DFT results

a-Al2O3-coated MoS2 monolayer, O atom (bonded to 1 H at 0.96 Å and 2 Al at 1.82 to 1.88 Å; 0.5 Å from the defect's centre; 1.9 Å into the amorphous Al2O3 from the interface) at an O dangling bond (backed by two Al) with added H (charge 0; 1.7 Å into the amorphous Al2O3 from the interface) in a stack / r2SCAN ΔSCF on HSE06+D3(BJ) geometries (remark: atoms' shifts narrowly missed their lab check; one small model of the interface; includes a wider rearrangement of the stack) / O 1s core-level shift with respect to the mean binding energy in the interior of a-Al2O3 without the defect: 1.70 eV